- Cu2O [Pn-3m]: PBE lattice parameter a 4.322 Å, theoretical density 5.888 g/cm^3, mean nearest-neighbour distance 1.871 Å, min. internuclear distance 1.871 Å; vs experimental value: a = 4.25 Å, density = 6.14 g/cm³ (cuprite, from specific gravity)
- In<sub>6</sub>PNAs<sub>2</sub>Sb<sub>2</sub> [Cm]: PET-MAD-S 1.6 (machine-learned potential) longitudinal sound velocity v<sub>l</sub> (polycrystalline) 3.949 km/s, transverse wave speed c<sub>T</sub> in a polycrystalline solid 2.059 km/s, θ<sub>D</sub> from the mean sound velocity 228.0 K
- hexagonal Y<sub>2</sub>O<sub>3</sub> [P-3m1]: PBE lattice parameter a 3.670 Å, cell parameter along the c axis 5.901 Å
- Pt<sub>4</sub>Bi<sub>5</sub>P<sub>3</sub> (platinum bismuth phosphide) [R3]: PET-OMat-S (machine-learned potential) bulk modulus 103 GPa